With LAK + Boltzmann transport, we obtain for single N adsorbate per surface cell on the (110) surface of CsCl-type RuAl (in-plane cell area 101 Å²) (remark: the same calculation in r2SCAN missed its lab check on pure metals) a diffusivity of surface scattering, 1 - p (0 if perfectly specular) of 0.596, a resistivity increase due to surface scattering times film thickness, per surface, for thick films, averaged over the direction of current flow of 6.53 μΩ cm nm, a thickness-normalised excess resistivity Δρ·d for one surface of a thick film, current in the [001] direction of 2.10 μΩ cm nm, a thickness-normalised excess resistivity Δρ·d for one surface of a thick film, current in the [1-10] direction of 10.96 μΩ cm nm, a diffuse electron scattering cross section per defect of 18.9 Å² and a Δ(ρd) at 1 defect/nm², relative to the clean surface of 2.07 μΩ cm nm.

With PBEsol + Boltzmann transport, we obtain for H/Cu(110) (fcc) with one H adatom per cell (in-plane cell area 108 Å²) (remark: the same calculation in r2SCAN missed its lab check) a diffusivity of surface scattering, 1 - p (0 if perfectly specular) of 0.245, a resistivity increase due to surface scattering times film thickness, per surface, for thick films, averaged over the direction of current flow of 3.21 μΩ cm nm, a thickness-normalised excess resistivity Δρ·d for one surface of a thick film, current in the [1-10] direction of 2.65 μΩ cm nm, a thickness-normalised excess resistivity Δρ·d for one surface of a thick film, current in the [001] direction of 3.77 μΩ cm nm, a diffuse electron scattering cross section per defect of 14.4 Å² and a Δ(ρd) at 1 defect/nm², relative to the clean surface of 1.89 μΩ cm nm.

Calculations on hcp Ru(0001) roughened by 0.25 monolayer of its own atoms on random lattice sites (mean of 2 samples, 101 Å² surface cell) with r²SCAN + Boltzmann transport (remark: this method missed its lab check) yield a diffusivity of surface scattering, 1 - p (0 if perfectly specular) of 0.705 and a (ρ_film − ρ0)·t/2 for a thick film with two identical surfaces of 5.05 μΩ cm nm.

Calculations on N/Al(100) (fcc) with one N adatom per cell (in-plane cell area 128 Å²) with LAK + Boltzmann transport (remark: the same calculation in r2SCAN missed its lab check) yield a diffusivity of surface scattering, 1 - p (0 if perfectly specular) of 0.508, a (ρ_film − ρ0)·t/2 for a thick film with two identical surfaces of 5.88 μΩ cm nm, a diffuse electron scattering cross section per defect of 56.2 Å² and a Δ(ρd) at 1 defect/nm², relative to the clean surface of 6.51 μΩ cm nm.

With r²SCAN + Boltzmann transport, we obtain for the bcc Mo(110) surface with randomly deposited H at a coverage of 8.0 atoms/nm² after annealing (averaged over 2 configurations, surface cell area 112 Å²) (remark: this method missed its lab check) a diffusivity of surface scattering, 1 - p (0 if perfectly specular) of 0.344, a resistivity increase due to surface scattering times film thickness, per surface, for thick films, averaged over the direction of current flow of 3.63 μΩ cm nm, a thickness-normalised excess resistivity Δρ·d for one surface of a thick film, current in the [001] direction of 3.54 μΩ cm nm and a thickness-normalised excess resistivity Δρ·d for one surface of a thick film, current in the [1-10] direction of 3.72 μΩ cm nm.

With PBEsol + Boltzmann transport, we obtain for Lu-terminated CrB-type LuSi(010) with a flat, clean surface (cut with its top layer 0.63 Å above the next (Si) layer, primitive surface cell) (remark: the same calculation in r2SCAN missed its lab check on pure metals) a diffusivity of surface scattering, 1 - p (0 if perfectly specular) of 0.067, a resistivity increase due to surface scattering times film thickness, per surface, for thick films, averaged over the direction of current flow of 2.60 μΩ cm nm, a thickness-normalised excess resistivity Δρ·d for one surface of a thick film, current in the [001] direction of 1.27 μΩ cm nm, a thickness-normalised excess resistivity Δρ·d for one surface of a thick film, current in the [100] direction of 3.94 μΩ cm nm, an unrelaxed 1 − p, with p the Fuchs specularity parameter (0 for specular reflection) of 0.062 and a (ρ − ρ_bulk)·d per surface of a thick film in the fully diffuse limit of 39.06 μΩ cm nm.

With LAK + Boltzmann transport, we obtain for Co-terminated fluorite CoSi2(100) with a flat, clean surface (primitive surface cell) (remark: the same calculation in r2SCAN missed its lab check on pure metals) a diffusivity of surface scattering, 1 - p (0 if perfectly specular) of 0.299, a (ρ_film − ρ0)·t/2 for a thick film with two identical surfaces of 4.87 μΩ cm nm, an unrelaxed 1 − p, with p the Fuchs specularity parameter (0 for specular reflection) of 0.302 and a (ρ − ρ_bulk)·d per surface of a thick film in the fully diffuse limit of 16.28 μΩ cm nm.

Calculations on ideal flat Si-terminated WSi2(001) surface of the C11b phase, free of adsorbates (cleavage plane chosen to leave the surface layer 1.32 Å above the adjacent (Si) layer, primitive (1×1) cell) with PBEsol + Boltzmann transport (remark: the same calculation in r2SCAN missed its lab check on pure metals) yield a diffusivity of surface scattering, 1 - p (0 if perfectly specular) of 0.007, a (ρ_film − ρ0)·t/2 for a thick film with two identical surfaces of 0.37 μΩ cm nm, an unrelaxed 1 − p, with p the Fuchs specularity parameter (0 for specular reflection) of 0.007 and a (ρ − ρ_bulk)·d per surface of a thick film in the fully diffuse limit of 53.19 μΩ cm nm.

With PBEsol with spin–orbit coupling + Boltzmann transport, we obtain for fcc Ir(110) with an O coverage of 15.1 atoms/nm², randomly deposited and annealed (averaged over 2 configurations, surface cell area 125 Å²) (remark: the same calculation in r2SCAN missed its lab check) a diffusivity of surface scattering, 1 - p (0 if perfectly specular) of 0.887, a resistivity increase due to surface scattering times film thickness, per surface, for thick films, averaged over the direction of current flow of 6.52 μΩ cm nm, a thickness-normalised excess resistivity Δρ·d for one surface of a thick film, current in the [1-10] direction of 5.27 μΩ cm nm and a thickness-normalised excess resistivity Δρ·d for one surface of a thick film, current in the [001] direction of 7.77 μΩ cm nm.

Calculations on Pd/Si-terminated Fe2P-type Pd2Si(0001) with 8.3 O atoms per nm², deposited at random and annealed (mean of 2 samples, cut with its top layer 1.75 Å above the next (Pd/Si) layer, termination variant 1, 145 Å² surface cell) with r²SCAN + Boltzmann transport (remark: this method missed its lab check on pure metals) yield a diffusivity of surface scattering, 1 - p (0 if perfectly specular) of 0.630 and a (ρ_film − ρ0)·t/2 for a thick film with two identical surfaces of 31.42 μΩ cm nm.

Calculations on flat, clean (010) facet of MnP-structured PdSi ((1×1) surface cell) with PBEsol + Boltzmann transport (remark: the same calculation in r2SCAN missed its lab check on pure metals) yield a diffusivity of surface scattering, 1 - p (0 if perfectly specular) of 0.448, a resistivity increase due to surface scattering times film thickness, per surface, for thick films, averaged over the direction of current flow of 10.49 μΩ cm nm, a thickness-normalised excess resistivity Δρ·d for one surface of a thick film, current in the [100] direction of 7.99 μΩ cm nm, a thickness-normalised excess resistivity Δρ·d for one surface of a thick film, current in the [001] direction of 12.99 μΩ cm nm, an unrelaxed 1 − p, with p the Fuchs specularity parameter (0 for specular reflection) of 0.440 and a (ρ − ρ_bulk)·d per surface of a thick film in the fully diffuse limit of 23.39 μΩ cm nm.

With r²SCAN + Boltzmann transport, we obtain for thin Si3N4 layer, melted and quenched, on top of an hcp-Ru(10-10) surface (coverage 46 atoms/nm², average of 2 configurations, top two substrate layers 0.78 Å apart as cut, 92 Å² surface cell) (remark: this method missed its lab check; a learned potential made the layer) a diffusivity of surface scattering, 1 - p (0 if perfectly specular) of 0.803, a resistivity increase due to surface scattering times film thickness, per surface, for thick films, averaged over the direction of current flow of 5.43 μΩ cm nm, a thickness-normalised excess resistivity Δρ·d for one surface of a thick film, current in the [1-210] direction of 7.25 μΩ cm nm and a thickness-normalised excess resistivity Δρ·d for one surface of a thick film, current in the [0001] direction of 3.62 μΩ cm nm.

Calculations on P21/m AuAl(010) with one adsorbed F atom per cell (160 Å² surface cell, cell with β = 92°) with PBEsol with spin–orbit coupling + Boltzmann transport (remark: the same calculation in r2SCAN missed its lab check on pure metals; a wider cell would probably scatter more) yield a diffusivity of surface scattering, 1 - p (0 if perfectly specular) of 0.282, a resistivity increase due to surface scattering times film thickness, per surface, for thick films, averaged over the direction of current flow of 5.90 μΩ cm nm, a thickness-normalised excess resistivity Δρ·d for one surface of a thick film, current in the [100] direction of 8.01 μΩ cm nm, an added resistivity times thickness per surface of a thick film (current perpendicular to [100]) of 3.78 μΩ cm nm, a diffuse electron scattering cross section per defect of 9.3 Å² and a Δ(ρd) at 1 defect/nm², relative to the clean surface of 1.96 μΩ cm nm.

Calculations on Si-terminated fluorite CoSi2(111) under a thin melt-quenched Si3N4 layer (48 added atoms per nm², averaged over 2 structures, slab cut so its surface layer lies 0.77 Å above the subsurface (Co) layer, lateral cell area 147 Å²) with LAK + Boltzmann transport (remark: the same calculation in r2SCAN missed its lab check on pure metals; a learned potential made the layer) yield a diffusivity of surface scattering, 1 - p (0 if perfectly specular) of 0.800 and a (ρ_film − ρ0)·t/2 for a thick film with two identical surfaces of 15.24 μΩ cm nm.

With PBEsol + Boltzmann transport, we obtain for fcc Rh(111) with a C coverage of 8.0 atoms/nm², randomly deposited and annealed (averaged over 2 configurations, surface cell area 100 Å²) (remark: the same calculation in r2SCAN missed its lab check) a diffusivity of surface scattering, 1 - p (0 if perfectly specular) of 0.880 and a (ρ_film − ρ0)·t/2 for a thick film with two identical surfaces of 4.59 μΩ cm nm.

With r²SCAN + Boltzmann transport, we obtain for D022 Al3Ti(112) with one adsorbed H atom per cell (in-plane cell area 110 Å²) (remark: this method missed its lab check on pure metals) a diffusivity of surface scattering, 1 - p (0 if perfectly specular) of 0.787, a resistivity increase due to surface scattering times film thickness, per surface, for thick films, averaged over the direction of current flow of 19.87 μΩ cm nm, a thickness-normalised excess resistivity Δρ·d for one surface of a thick film, current in the [11-1] direction of 22.77 μΩ cm nm, a thickness-normalised excess resistivity Δρ·d for one surface of a thick film, current in the [1-10] direction of 16.97 μΩ cm nm, a diffuse electron scattering cross section per defect of 10.8 Å² and a Δ(ρd) at 1 defect/nm², relative to the clean surface of 2.74 μΩ cm nm.

With r²SCAN + Boltzmann transport, we obtain for Si-terminated C54 TiSi2(010) with 16.0 O atoms per nm², deposited at random and annealed (mean of 2 samples, cut with its top layer 0.72 Å above the next (Ti) layer, 163 Å² surface cell, with a the shortest axis and c the longest) (remark: this method missed its lab check on pure metals; the bare face reconstructs in this cell) a diffusivity of surface scattering, 1 - p (0 if perfectly specular) of 0.776, a resistivity increase due to surface scattering times film thickness, per surface, for thick films, averaged over the direction of current flow of 15.02 μΩ cm nm, a thickness-normalised excess resistivity Δρ·d for one surface of a thick film, current in the [100] direction of 14.70 μΩ cm nm and a thickness-normalised excess resistivity Δρ·d for one surface of a thick film, current in the [001] direction of 15.33 μΩ cm nm.

With PBEsol + Boltzmann transport, we obtain for D019 Al3Y(0001) with one adsorbed C atom per cell (in-plane cell area 137 Å²) (remark: the same calculation in r2SCAN missed its lab check on pure metals; includes a change of the whole surface's reconstruction) a diffusivity of surface scattering, 1 - p (0 if perfectly specular) of 0.719, a (ρ_film − ρ0)·t/2 for a thick film with two identical surfaces of 43.79 μΩ cm nm, a diffuse electron scattering cross section per defect of 53.2 Å² and a Δ(ρd) at 1 defect/nm², relative to the clean surface of 32.41 μΩ cm nm.

With LAK + Boltzmann transport, we obtain for adatom-roughened RhSi(010) (MnP prototype, host atoms on random lattice sites, θ = 0.5 ML) (averaged over 2 configurations, surface cell area 142 Å²) (remark: the same calculation in r2SCAN missed its lab check on pure metals) a diffusivity of surface scattering, 1 - p (0 if perfectly specular) of 0.797, a resistivity increase due to surface scattering times film thickness, per surface, for thick films, averaged over the direction of current flow of 161.53 μΩ cm nm, a thickness-normalised excess resistivity Δρ·d for one surface of a thick film, current in the [100] direction of 281.12 μΩ cm nm and a thickness-normalised excess resistivity Δρ·d for one surface of a thick film, current in the [001] direction of 42.38 μΩ cm nm.

With r²SCAN + Boltzmann transport, we obtain for CsCl-type RhAl(110) with one adsorbed O atom per cell (100 Å² surface cell) (remark: this method missed its lab check on pure metals; a wider cell would probably scatter more) a diffusivity of surface scattering, 1 - p (0 if perfectly specular) of 0.330, a resistivity increase due to surface scattering times film thickness, per surface, for thick films, averaged over the direction of current flow of 9.35 μΩ cm nm, a thickness-normalised excess resistivity Δρ·d for one surface of a thick film, current in the [001] direction of 11.17 μΩ cm nm, a thickness-normalised excess resistivity Δρ·d for one surface of a thick film, current in the [1-10] direction of 7.55 μΩ cm nm, a diffuse electron scattering cross section per defect of 22.9 Å² and a Δ(ρd) at 1 defect/nm², relative to the clean surface of 6.48 μΩ cm nm.

With r²SCAN + Boltzmann transport, we obtain for Si-terminated fluorite NiSi2(111) with a flat, clean surface (cut with its top layer 0.78 Å above the next (Ni) layer, 151 Å² surface cell) (remark: this method missed its lab check on pure metals) a diffusivity of surface scattering, 1 - p (0 if perfectly specular) of 0.495, a (ρ_film − ρ0)·t/2 for a thick film with two identical surfaces of 15.02 μΩ cm nm, an unrelaxed 1 − p, with p the Fuchs specularity parameter (0 for specular reflection) of 0.498 and a (ρ − ρ_bulk)·d per surface of a thick film in the fully diffuse limit of 30.32 μΩ cm nm.

Calculations on C11b MoSi2(110) roughened by a half-monolayer strip of its own atoms between two straight steps (steps about 11.8 Å apart, 106 Å² surface cell) with r²SCAN + Boltzmann transport (remark: this method missed its lab check on pure metals) yield a diffusivity of surface scattering, 1 - p (0 if perfectly specular) of 0.240, a resistivity increase due to surface scattering times film thickness, per surface, for thick films, averaged over the direction of current flow of 21.99 μΩ cm nm, a per-surface coefficient of the 1/thickness term in thick-film resistivity along [1-1-1], parallel to the step edges of 12.20 μΩ cm nm and an added resistivity times thickness per surface of a thick film (current perpendicular to [1-1-1], across the steps) of 31.29 μΩ cm nm.

With PBEsol + Boltzmann transport, we obtain for (110) surface of CsCl-type NiAl after random deposition of 4.3 O atoms per nm² and annealing (averaged over 2 configurations, surface cell area 93 Å²) (remark: the same calculation in r2SCAN missed its lab check on pure metals) a diffusivity of surface scattering, 1 - p (0 if perfectly specular) of 0.822, a resistivity increase due to surface scattering times film thickness, per surface, for thick films, averaged over the direction of current flow of 11.32 μΩ cm nm, a thickness-normalised excess resistivity Δρ·d for one surface of a thick film, current in the [001] direction of 7.31 μΩ cm nm and a thickness-normalised excess resistivity Δρ·d for one surface of a thick film, current in the [1-10] direction of 15.36 μΩ cm nm.

With r²SCAN + Boltzmann transport, we obtain for fcc Cu(100) under a thin melt-quenched SiO2 layer deposited with about 4 extra O atoms per nm² (surface cell of 102 Å², layer of 42 atoms/nm², ensemble average over 2 samples) (remark: this method missed its lab check; a learned potential made the layer) a diffusivity of surface scattering, 1 - p (0 if perfectly specular) of 0.475 and a (ρ_film − ρ0)·t/2 for a thick film with two identical surfaces of 5.42 μΩ cm nm.

With PBEsol + Boltzmann transport, we obtain for Si-terminated MnP-type NiSi(001) under a thin melt-quenched Al2O3 layer (49 added atoms per nm², averaged over 2 structures, slab cut so its surface layer lies 0.59 Å above the subsurface (Ni) layer, lateral cell area 103 Å²) (remark: the same calculation in r2SCAN missed its lab check on pure metals; a learned potential made the layer; the bare face reconstructs in this cell) a diffusivity of surface scattering, 1 - p (0 if perfectly specular) of 0.723, a resistivity increase due to surface scattering times film thickness, per surface, for thick films, averaged over the direction of current flow of 12.54 μΩ cm nm, a thickness-normalised excess resistivity Δρ·d for one surface of a thick film, current in the [010] direction of 18.58 μΩ cm nm and a thickness-normalised excess resistivity Δρ·d for one surface of a thick film, current in the [100] direction of 6.45 μΩ cm nm.

Calculations on bcc Mo(211) under a thin melt-quenched SiC layer (layer of 44 atoms per nm², mean of 2 samples, 146 Å² surface cell) with LAK + Boltzmann transport (remark: the same calculation in r2SCAN missed its lab check; a learned potential made the layer) yield a diffusivity of surface scattering, 1 - p (0 if perfectly specular) of 0.727, a resistivity increase due to surface scattering times film thickness, per surface, for thick films, averaged over the direction of current flow of 8.62 μΩ cm nm, a thickness-normalised excess resistivity Δρ·d for one surface of a thick film, current in the [1-1-1] direction of 7.36 μΩ cm nm and a thickness-normalised excess resistivity Δρ·d for one surface of a thick film, current in the [01-1] direction of 9.89 μΩ cm nm.

Calculations on Mo-terminated A15 Mo3Si(110) with a flat, clean surface (cut with its top layer 0.86 Å above the next (Mo) layer, termination variant 1, primitive surface cell) with PBEsol + Boltzmann transport (remark: the same calculation in r2SCAN missed its lab check on pure metals) yield a diffusivity of surface scattering, 1 - p (0 if perfectly specular) of 0.346, a resistivity increase due to surface scattering times film thickness, per surface, for thick films, averaged over the direction of current flow of 5.98 μΩ cm nm, a thickness-normalised excess resistivity Δρ·d for one surface of a thick film, current in the [001] direction of 2.57 μΩ cm nm, a thickness-normalised excess resistivity Δρ·d for one surface of a thick film, current in the [1-10] direction of 9.29 μΩ cm nm, an unrelaxed 1 − p, with p the Fuchs specularity parameter (0 for specular reflection) of 0.398 and a (ρ − ρ_bulk)·d per surface of a thick film in the fully diffuse limit of 17.30 μΩ cm nm.

With PBEsol with spin–orbit coupling + Boltzmann transport, we obtain for the bcc W(110) surface with randomly deposited F at a coverage of 7.9 atoms/nm² after annealing (averaged over 2 configurations, surface cell area 114 Å²) (remark: the same calculation in r2SCAN missed its lab check) a diffusivity of surface scattering, 1 - p (0 if perfectly specular) of 0.530, a resistivity increase due to surface scattering times film thickness, per surface, for thick films, averaged over the direction of current flow of 8.36 μΩ cm nm, a thickness-normalised excess resistivity Δρ·d for one surface of a thick film, current in the [001] direction of 8.71 μΩ cm nm and a thickness-normalised excess resistivity Δρ·d for one surface of a thick film, current in the [1-10] direction of 8.01 μΩ cm nm.

With PBEsol + Boltzmann transport, we obtain for a single C adatom per surface supercell on Al-terminated θ-phase CuAl2(001) (in-plane cell area 144 Å²) (remark: the same calculation in r2SCAN missed its lab check on pure metals) a diffusivity of surface scattering, 1 - p (0 if perfectly specular) of 0.501, a (ρ_film − ρ0)·t/2 for a thick film with two identical surfaces of 9.51 μΩ cm nm, a diffuse electron scattering cross section per defect of 47.4 Å² and a Δ(ρd) at 1 defect/nm², relative to the clean surface of 8.99 μΩ cm nm.

Calculations on bcc Mo(100) under a thin melt-quenched Si3N4 layer (layer of 48 atoms per nm², mean of 2 samples, 159 Å² surface cell) with r²SCAN + Boltzmann transport (remark: this method missed its lab check; a learned potential made the layer; the bare face reconstructs in this cell) yield a diffusivity of surface scattering, 1 - p (0 if perfectly specular) of 0.764 and a (ρ_film − ρ0)·t/2 for a thick film with two identical surfaces of 9.78 μΩ cm nm.

With LAK + Boltzmann transport, we obtain for ScAl(110) substrate with the CsCl-type structure and a thin melt-quenched SiO2 coating (surface cell of 128 Å², layer of 40 atoms/nm², ensemble average over 2 samples) (remark: the same calculation in r2SCAN missed its lab check on pure metals; a learned potential made the layer; the bare face reconstructs in this cell) a diffusivity of surface scattering, 1 - p (0 if perfectly specular) of 0.412, a resistivity increase due to surface scattering times film thickness, per surface, for thick films, averaged over the direction of current flow of 15.83 μΩ cm nm, a thickness-normalised excess resistivity Δρ·d for one surface of a thick film, current in the [001] direction of 14.67 μΩ cm nm and a thickness-normalised excess resistivity Δρ·d for one surface of a thick film, current in the [1-10] direction of 16.97 μΩ cm nm.

Calculations on Al-terminated C15 Al2Sc(100) with a flat, clean surface ((1×1) surface cell) with r²SCAN + Boltzmann transport (remark: this method missed its lab check on pure metals) yield a diffusivity of surface scattering, 1 - p (0 if perfectly specular) of 0.393, a resistivity increase due to surface scattering times film thickness, per surface, for thick films, averaged over the direction of current flow of 9.42 μΩ cm nm, a Δρ·d per surface (thick-film limit, current along the less resistive of two orthogonal surface axes) of 8.40 μΩ cm nm, an added resistivity times thickness per surface of a thick film, current along the more resistive of two perpendicular surface axes of 10.42 μΩ cm nm, an unrelaxed 1 − p, with p the Fuchs specularity parameter (0 for specular reflection) of 0.396 and a (ρ − ρ_bulk)·d per surface of a thick film in the fully diffuse limit of 23.93 μΩ cm nm.